Task: estimate the r2SCAN meta-GGA result for CrNi12Ge3 (space group P4/mmm, no. 123).
Answer: minimum Cr–Ni interatomic distance 2.48 Å, Ni–Ni nearest-neighbor distance 2.48 Å and minimum Ni–Ge interatomic distance 2.49 Å